Calculated properties

According to HSE06-D3(BJ)//r2SCAN+rVV10, the reaction Si2H6(g) → Si2H5* + H* (dissociative adsorption; Si2H5 goes to the Ge atom and H to the Si atom) at two bonded surface atoms (bare Si and bare Ge) on otherwise H-passivated Si(110) surface (lateral cell area of 1.25 nm²) (remark: not checked against measurements) has an adsorption energy before reaction, E(adsorbed) − E(separated) of -0.61 eV and a reaction energy relative to the separated reactants of -2.29 eV.

At the ωB97M-V//r2SCAN+rVV10 level, the etch step (*Si)3SiH + HF(g) → (*Si)3SiF + H2(g) (HF replacing H) on Si(111) with one H on each top Si atom (A = 1.15 nm² per surface cell) (remark: not checked against measurements) shows an E_ads of the reactant prior to reaction (more negative = stronger binding) of -0.11 eV, an energy of reaction between the separated reactants and the separated products of -0.94 eV, a reaction energy before product desorption, relative to the separated reactants of -0.98 eV and a desorption energy of the volatile product of 0.05 eV.

According to RPBE//r2SCAN+rVV10, the ligand transfer O* + SF4 → O-SF3* + F*, which hands F to a top W atom (originally bonded to 5 O) on WO₃(001) (monoclinic phase, bare surface) (A = 1.08 nm² per surface cell) (remark: not checked against measurements) has an E_ads of the reactant prior to reaction (more negative = stronger binding) of 0.16 eV, a reaction energy from the separated reactants to the product of 0.79 eV and a product energy relative to the isolated reactants, at the most favourable site found of 0.77 eV.

At the r2SCAN+rVV10 level, the reaction AsH3(g) → AsH2* + H* (dissociative adsorption) at the two atoms of one dimer (bare Si and bare Si) on bare Si(001)-2×1 surface with one C atom buried just below the reaction site (lateral cell area of 2.36 nm²) (remark: not checked against measurements) shows an adsorption energy before reaction, E(adsorbed) − E(separated) of -0.83 eV and a reaction energy relative to the separated reactants of -2.67 eV.